Computed values

interstitial H at the Σ5 (310)[001] symmetric tilt grain boundary in CsCl-type IrAl, one solute atom per 0.85 nm²; RPBE (remark: not checked against measurements); Rice-Wang strengthening energy per solute atom (positive = strengthening, negative = embrittling), solute left at its as-cleaved site: -0.75 eV
interfacial W in the Ru(0001)/N-TiN(111) coincidence interface (N-terminated TiN), one solute atom per 1.01 nm², matched at 16:13 surface cells, rotated by 13.9°, TiN strained by 0.3% and 0.3%; RPBE (remark: the same calculation in r2SCAN missed its lab check; an idealized interface, with no sites tried inside the TiN); change in Griffith work of interfacial separation per solute atom (Rice-Wang, negative if embrittling), solute on the TiN fracture surface: 0.63 eV
Sn at the (11-22)[1-100] symmetric tilt grain boundary in hcp Ru, one solute atom per 0.95 nm²; RPBE (remark: only its sign in r2SCAN was checked against measurements); Rice-Wang ΔW_sep per solute, most favorable free-surface site on either side of the fracture (< 0 embrittling): -2.16 eV
interfacial Ru in the Rh(111)/Si3N4(0001) coincidence interface (beta polymorph of Si3N4), one solute atom per 1.56 nm², matched at 25:3 surface cells, rotated by 30°, Si3N4 strained by 2% and 2%; PBEsol (remark: the same calculation in r2SCAN missed its lab check; an idealized interface, with no sites tried inside the Si3N4); Rice-Wang change in work of separation per solute atom, solute on the Rh fracture surface (negative if embrittling): -0.06 eV
interfacial F in the Mo(110)/Ti-TiN(111) coincidence interface (Ti-terminated TiN), one solute atom per 0.98 nm², matched at 14:13 surface cells, rotated by 0.8°, TiN strained by 0.2% and -2.7%; PBEsol (remark: the same calculation in r2SCAN missed its lab check; an idealized interface, with no sites tried inside the TiN); change in Griffith work of interfacial separation per solute atom (Rice-Wang, negative if embrittling), solute on the TiN fracture surface: -3.69 eV
S substituting for Ni at the Σ5 (310)[001] symmetric tilt grain boundary in fluorite NiSi2, one solute atom per 0.92 nm²; PBEsol (remark: not checked against measurements; the fracture surfaces are metastable; the cut leaves faces that lie above the crystal's plain ones); Rice-Wang strengthening energy per solute atom (positive = strengthening, negative = embrittling), solute left at its as-cleaved site: 0.56 eV
Al at the Σ17 (410)[001] symmetric tilt grain boundary in fcc Cu, one solute atom per 0.79 nm²; RPBE (remark: only its sign in r2SCAN was checked against measurements); Rice-Wang ΔW_sep per solute, most favorable free-surface site on either side of the fracture (< 0 embrittling): 0.10 eV
Al at the coincidence interface of Cu(111) with C-terminated 3C-SiC(-1-1-1), one solute atom per 0.72 nm², matched at 13:9 surface cells, rotated by 13.9°, SiC strained by -1.4% and -1.4%; PBEsol (remark: the same calculation in r2SCAN missed its lab check; an idealized interface, with no sites tried inside the SiC); Rice-Wang change in work of separation per solute atom, solute on the Cu fracture surface (negative if embrittling): 0.16 eV
Al (fcc) sigma-7 (321)[-111] symmetric tilt grain boundary with Hg solute, one solute atom per 1.19 nm²; r2SCAN (remark: only its sign was checked against measurements); Rice-Wang strengthening energy per solute atom (positive = strengthening, negative = embrittling), solute left at its as-cleaved site: -0.57 eV; segregation-induced change in ideal work of fracture per unit area, solute staying at its as-cleaved site: -0.08 J m-2
sigma-5 (210)[001] symmetric tilt grain boundary in fcc Ir with O impurity, one solute atom per 0.83 nm²; RPBE (remark: only its sign in r2SCAN was checked against measurements; a lower, rearranged form isn't counted; the fracture surfaces are metastable); Rice-Wang ΔW_sep per solute, most favorable free-surface site on either side of the fracture (< 0 embrittling): -2.85 eV
interstitial O solute at the [001] Σ5 (310) symmetric tilt grain boundary in L1₂-structured Al3Sc, one solute atom per 1.06 nm²; PBEsol (remark: not checked against measurements); Rice-Wang ΔW_sep per solute, most favorable free-surface site on either side of the fracture (< 0 embrittling): -1.07 eV
Co segregated at the Σ3 (111)[1-10] symmetric tilt grain boundary in fcc Rh, one solute atom per 0.75 nm²; RPBE (remark: only its sign in r2SCAN was checked against measurements); Rice-Wang strengthening energy per solute atom (positive = strengthening, negative = embrittling), solute left at its as-cleaved site: 0.03 eV
Ru at the coincidence interface of Cu(111) with Al-terminated α-Al2O3(0001), one solute atom per 0.72 nm², matched at 13:4 surface cells, rotated by 13.9°, Al2O3 strained by -4.2% and -4.2%; PBEsol (remark: the same calculation in r2SCAN missed its lab check; an idealized interface, with no sites tried inside the Al2O3; the cell's two interfaces act on each other across the thin layer; the fracture surfaces are metastable); Rice-Wang change in work of separation per solute atom, solute on the Cu fracture surface (negative if embrittling): -0.02 eV
P at the coincidence interface of Rh(111) with Ti-terminated TiN(111), one solute atom per 1.00 nm², matched at 16:13 surface cells, rotated by 13.9°, TiN strained by -0.4% and -0.4%; r2SCAN (remark: this method missed its lab check; an idealized interface, with no sites tried inside the TiN; the conductor would break within itself first); change in Griffith work of interfacial separation per solute atom (Rice-Wang, negative if embrittling), solute on the TiN fracture surface: -1.19 eV; change in Griffith work of interfacial separation due to the solute, per unit area, solute on the TiN free surface after cleavage: -0.19 J m-2
Cl at the Cu/TiN coincidence phase boundary with (111) planes facing each other and Ti-terminated TiN, one solute atom per 0.66 nm², matched at 4:3 surface cells, rotated by 30°, TiN strained by -2.4% and -2.4%; r2SCAN (remark: this method missed its lab check; an idealized interface, with no sites tried inside the TiN; the conductor would break within itself first); change in Griffith work of interfacial separation per solute atom (Rice-Wang, negative if embrittling), solute on the TiN fracture surface: -4.41 eV; change in Griffith work of interfacial separation due to the solute, per unit area, solute on the TiN free surface after cleavage: -1.06 J m-2
O impurity at the Ru(0001)/Ti(0001) CSL interface, one solute atom per 1.01 nm², matched at 16:13 surface cells, rotated by 13.9°, Ti strained by 2.2% and 2.2%; RPBE (remark: the same calculation in r2SCAN missed its lab check; an idealized interface, with no sites tried inside the Ti; a lower structure may exist; the conductor would break within itself first); Rice-Wang change in work of separation per solute atom, solute on the Ru fracture surface (negative if embrittling): 1.41 eV
O at the Mo Σ3 (112) symmetric tilt GB with [1-10] tilt axis (bcc), one solute atom per 0.73 nm²; r2SCAN (remark: only its sign was checked against measurements); Rice-Wang strengthening energy per solute atom (positive = strengthening, negative = embrittling), solute left at its as-cleaved site: -2.49 eV; segregation-induced change in ideal work of fracture per unit area, solute staying at its as-cleaved site: -0.55 J m-2
H-segregated Mo(110)/Ti(0001) coincidence interface, one solute atom per 1.05 nm², matched at 15:14 surface cells, rotated by 0.4°, Ti strained by 1.4% and -0.6%; PBEsol (remark: the same calculation in r2SCAN missed its lab check; an idealized interface, with no sites tried inside the Ti; the partner has distorted); Rice-Wang change in work of separation per solute atom, solute on the Ti fracture surface (negative if embrittling): -0.41 eV
Cl substitution for Mo at the (103)[010] symmetric tilt GB in C11b-type MoSi2, one solute atom per 0.99 nm²; RPBE (remark: not checked against measurements); Rice-Wang ΔW_sep per solute, most favorable free-surface site on either side of the fracture (< 0 embrittling): -5.70 eV
interfacial W in the Mo(110)/Si3N4(0001) coincidence interface (beta polymorph of Si3N4), one solute atom per 1.05 nm², matched at 15:2 surface cells, rotated by 19.5°, Si3N4 strained by 3.6% and 1.5%; r2SCAN (remark: this method missed its lab check; an idealized interface, with no sites tried inside the Si3N4; may not be fully relaxed); Rice-Wang change in work of separation per solute atom, solute on the Mo fracture surface (negative if embrittling): 0.03 eV; segregation-induced change in ideal work of fracture per unit area, solute ending up on the Mo fracture surface: 0.00 J m-2
P substituting for Ni at the NiAl(110)/Ta-terminated WC-type TaN(0001) coincidence interface, one solute atom per 1.51 nm², matched at 13:20 surface cells, rotated by 16.1°, TaN strained by 1.5% and -0.6%; RPBE (remark: the same calculation in r2SCAN missed its lab check; an idealized interface, with no sites tried inside the TaN; the conductor would break within itself first); change in Griffith work of interfacial separation per solute atom (Rice-Wang, negative if embrittling), solute on the TaN fracture surface: -1.61 eV
O segregated at the Σ9 (114)[1-10] symmetric tilt grain boundary in bcc W, one solute atom per 0.85 nm²; r2SCAN (remark: only its sign was checked against measurements); Rice-Wang ΔW_sep per solute, most favorable free-surface site on either side of the fracture (< 0 embrittling): -2.04 eV; ΔW_sep per unit area with the solute on its preferred fracture surface, at the most stable site: -0.38 J m-2
interstitial N at the metastable form of the Σ5 (310)[001] symmetric tilt grain boundary in θ-CuAl2, one solute atom per 0.91 nm²; r2SCAN (remark: not checked against measurements; a lower structure may exist); Rice-Wang strengthening energy per solute atom (positive = strengthening, negative = embrittling), solute left at its as-cleaved site: 0.98 eV; segregation-induced change in ideal work of fracture per unit area, solute staying at its as-cleaved site: 0.17 J m-2; free surface segregation energy of an interstitial solute relative to bulk CuAl2, solute left in place on cleaving (< 0 when bound): 0.46 eV
Ru(0001)/β-Si3N4(0001) CSL heterointerface containing Al, one solute atom per 1.58 nm², matched at 25:3 surface cells, rotated by 30°, Si3N4 strained by 2.6% and 2.6%; PBEsol (remark: the same calculation in r2SCAN missed its lab check; an idealized interface, with no sites tried inside the Si3N4); Rice-Wang change in work of separation per solute atom, solute on the Ru fracture surface (negative if embrittling): -0.24 eV